Computed values

1. Si, interstitial scandium (Sc_{i}), charge +1, spin 1, about C3v symmetry, nucleus: Si with 4 Si at 2.35 to 2.36 Å, 5.97 Å from the atom with the most spin, mean of 3 alike: HSE06 (remark: the ground state is unsure) Voronoi spin population of the atom 0.006 electrons, s-projected spin magnetization within the atom's PAW sphere 0.002 electrons, p-projected spin magnetization within the atom's PAW sphere 0.001 electrons